Simulation summary

toluene adsorbed on bare Cu(111), coverage 1.14 per nm², intact
functional: r2SCAN+rVV10
minimum C-Cu distance between adsorbate C and surface Cu: 2.52 Å
largest change in C-C bond length on adsorption: 0.010 Å

4H-SiC (P63mc) with a substitutional Ga concentration of 1.0×10²¹/cm³ (2.08% of C lattice sites), periodic array of neutral dopants, site beside 4 Si (hexagonal), at the undoped r2SCAN lattice, site symmetry 3m, no spin-orbit coupling
functional: HSE06 on r2SCAN geometries
remark: not checked against measurements; another form is close in energy, and other methods may prefer it; the valence band edge is ill-defined
calculated mean energy of the majority-spin in-gap impurity band above the valence band maximum: 0.69 eV
calculated E_bottom(in-gap impurity band, majority spin) − E_V: 0.61 eV
calculated majority-spin in-gap impurity band maximum above the valence band edge: 0.80 eV
proportion of majority-spin in-gap impurity band states occupied by electrons: 100 %
fraction of the majority-spin in-gap impurity band localized on Ga: 29 %
in-gap IB weight on the NN atoms of Ga (majority spin, ↑): 24 %

beta-silicon nitride (P6₃/m, no. 176), H hopping between interstitial positions, path: the lowest for long-range travel along one line, charge +1
functional: r2SCAN
remark: not checked against measurements
activation barrier for hopping: 1.23 eV
migration volume ΔV_m = ∂E_m/∂P: -0.9 Å3
biaxial strain sensitivity of the activation energy for migration, (001) plane, tension positive: 11 meV/%
smallest signed change in migration barrier per unit tensile strain over all orientations, uniaxial stress along [100]: -31 meV/%
max. dE_m/dε over orientations (uniaxial stress ∥ [100], tensile ε > 0): 36 meV/%

non-crystalline InGaZnO₄, Ga atom (neighbours O at 1.86, 1.88, 1.89, 2.09 and 2.11 Å; nearest metal Zn at 2.96 Å), defect-free, quenched sample 1
functional: HSE06 ΔSCF on r2SCAN geometries
remark: not checked against measurements; a learned potential made the glass
Ga 2p core-level binding energy shift relative to the Ga average in the defect-free film: -0.02 eV

surface-fluorinated monoclinic ZrO₂(1̄11) (F coverage: 18.0 atoms/nm²), reaction ZrH4* → Zr vacancy + ZrH4(g) at a top Zr atom (originally bonded to already come out onto the surface, 6.4 Å from its site, and has 6 F), in a rebuilt form of the surface, 1.33 nm² cell
functional: HSE06-D3(BJ)//r2SCAN+rVV10
remark: not checked against measurements; includes a rearrangement of the surface; the surface has many rebuilt forms, and lower ones may exist; the surface is metastable, as it has a lower form
E_des of the etch product: 4.44 eV

the gas-phase dissociative electron attachment e⁻ + guan → (CH3)2NCNCH(CH3)2⁻ + NiPr, parent molecule: the neutral radical of the N,N'-diisopropyl-2-dimethylamidoguanidinato ligand
functional: r2SCAN-D4//ωB97X-D3(BJ)
remark: not checked against measurements
minimum energy thermochemically required for the reaction at 0 K: 2.35 eV

CuBe2 (Fd-3m), r2SCAN structure
functional: PBEsol
average carrier speed at the Fermi level: 8.94 ×10⁵ m/s

gas-phase reaction Si(CH3)3(OCH3) + SiH3NHSiH3 → Si(CH3)3(N(SiH3)2) + CH3OH, second reactant: a molecular model of an imide bridge; surface modeled: silicon nitride
functional: PBE0-D3(BJ)//ωB97X-D3(BJ)
remark: not checked against measurements
298 K reaction enthalpy: 26.1 kJ mol⁻¹

the gas-phase ion-pair formation e⁻ + GaH2I → GaH2⁺ + I⁻ + e⁻
functional: B2GP-PLYP-D3(BJ)//ωB97X-D3(BJ)
remark: not checked against measurements
minimum energy thermochemically required for the reaction at 0 K: 7.36 eV

the gas-phase ion-pair formation e⁻ + Hf(CH2SiMe3)Cl3 → Hf(CH2SiMe3)Cl2⁺ (rearranged) + Cl⁻ + e⁻
functional: B2GP-PLYP-D3(BJ)//ωB97X-D3(BJ)
remark: not checked against measurements
minimum energy thermochemically required for the reaction at 0 K: 7.58 eV

(2×1)-reconstructed Si(100) carrying one Cl on every dimer atom, etch step (*Ge)2(*SiCl)SiCl → the surface without it + SiCl2(g) (SiCl2 leaving, with its neighbour's Cl; Ge in place of two of the site's Si neighbours), 1.18 nm² cell
functional: transition-state theory on RPBE//r2SCAN+rVV10
remark: r2SCAN+rVV10 missed its lab check on barriers; for the first to leave a perfect terrace; the products lie above the transition state; the saddle may be that of another motion
log10(k/s⁻¹) for barrier crossing at 25 °C: -52.0
log10(k/s⁻¹) for barrier crossing at 250 °C: -23.1
log10(k/s⁻¹) for barrier crossing at 600 °C: -7.7

NiRhP (P4/nmm, no. 129), r2SCAN structure
functional: PBEsol
ballistic-limit conductance per cross-sectional area, current crossing the (001) plane: 0.228 ×10¹⁵ S/m²
ballistic-limit conductance per cross-sectional area, current crossing the (100) plane: 0.269 ×10¹⁵ S/m²
ballistic-limit conductance per cross-sectional area, current crossing the (110) plane: 0.254 ×10¹⁵ S/m²
ballistic-limit conductance per cross-sectional area, current crossing the (101) plane: 0.252 ×10¹⁵ S/m²
ballistic-limit conductance per cross-sectional area, current crossing the (111) plane: 0.251 ×10¹⁵ S/m²